Simulation summary

Compound; Symmetry; Method; Result
C14H16CuN4O5; P-1; r²SCAN+rVV10; "mean Bader basin volume (N) 15.1 Å³; mean Bader basin volume (H) 6.0 Å³; mean Bader basin volume (Cu) 9.2 Å³; mean Bader basin volume (C) 8.9 Å³; mean Bader basin volume (O) 14.9 Å³"
Ca2LaMn3O9; Pnma; r²SCAN+U; "mean Bader basin volume (Ca) 11.3 Å³; mean Bader basin volume (La) 16.5 Å³; mean Bader basin volume (Mn) 6.8 Å³; mean Bader basin volume (O) 11.7 Å³"
Y4GaBi; C2/c; DFT-r2SCAN; "mean Bader basin volume (Y) 23.4 Å³; mean Bader basin volume (Ga) 33.6 Å³; mean Bader basin volume (Bi) 45.4 Å³"
NiPt3Cu4; Immm; DFT-r2SCAN; "mean Bader basin volume (Ni) 10.2 Å³; mean Bader basin volume (Pt) 17.1 Å³; mean Bader basin volume (Cu) 10.6 Å³"
Au8In2Ge; Immm; DFT-r2SCAN; "mean Bader basin volume (Au) 19.9 Å³; mean Bader basin volume (In) 17.4 Å³; mean Bader basin volume (Ge) 15.5 Å³"
Au4Ga4Sn3; Immm; DFT-r2SCAN; "mean Bader basin volume (Au) 24.0 Å³; mean Bader basin volume (Ga) 15.4 Å³; mean Bader basin volume (Sn) 21.8 Å³"
Li3PuSb2; P-3m1; DFT-r2SCAN; "mean Bader basin volume (Li) 3.9 Å³; mean Bader basin volume (Pu) 24.4 Å³; mean Bader basin volume (Sb) 48.6 Å³"
VNiAl2; P4/mmm; DFT-r2SCAN; "mean Bader basin volume (V) 13.3 Å³; mean Bader basin volume (Ni) 18.2 Å³; mean Bader basin volume (Al) 10.8 Å³"